Computed values

- gaseous AlI3: HSE06-D3(BJ)//r²SCAN+rVV10 (remark: only r2SCAN+rVV10 has a lab check's verdict) dimerisation energy per dimer, negative if bound -1.30 eV
- gaseous In(OCH3)3: HSE06-D3(BJ)//r²SCAN+rVV10 (remark: only r2SCAN+rVV10 has a lab check's verdict) dimerisation energy per dimer, negative if bound -2.26 eV
- gaseous GaH3: rev-vdW-DF2//r²SCAN+rVV10 (remark: only r2SCAN+rVV10 has a lab check's verdict) dimerisation energy per dimer, negative if bound -1.16 eV